Calculated properties

crystal & symmetry & system & method & binding energy of a single interstitial He atom [eV] & partial atomic volume of a single added He atom [Å³] & Δμ$_{tot}$ of the cell upon incorporation of a single He atom [Bohr magnetons] \\
\hline
Pt-Au compound Pt$_7$Au & No. 225 & interstitial He & r²SCAN & -4.50 & 11.0 & 0.00 \\
barium niobium oxide (Ba$_2$Nb$_5$O$_9$) & No. 123 & interstitial He & r²SCAN & -1.41 & 3.1 & 0.00 \\
nickel boride (Ni$_7$B$_3$) & No. 186 & interstitial He & r²SCAN & -4.21 & 7.7 & 0.00 \\
Hf2Se & P63/mmc & interstitial He & r²SCAN & -2.92 & 7.7 & 0.00 \\
vanadium molybdenum carbide (VMoC) & No. 156 & interstitial He & r²SCAN & -3.96 & 5.4 & 0.00 \\
Nb-Mn-Al compound Nb$_2$Mn$_3$Al & No. 194 & interstitial He & r²SCAN & -3.27 & 8.0 & 0.49 \\
TiP-type hafnium monophosphide & - & interstitial He & r²SCAN & -2.57 & 6.1 & 0.00 \\
zinc molybdenum nitride (ZnMoN$_2$) & No. 186 & interstitial He & r²SCAN & -2.05 & 3.4 & 0.00 \\
scandium sulfide (Sc$_5$S$_6$) & No. 12 & interstitial He & r²SCAN & -0.48 & 4.1 & 0.00 \\
Lu4Al2O9 & P21/c & interstitial He & r²SCAN & -0.70 & 3.2 & 0.00 \\
tantalum sulfide (Ta$_6$S) & No. 2 & interstitial He & r²SCAN & -2.98 & 5.9 & 0.00 \\
molybdenum boride (Mo$_5$B$_3$) & No. 140 & interstitial He & r²SCAN & -5.13 & 5.0 & 0.00 \\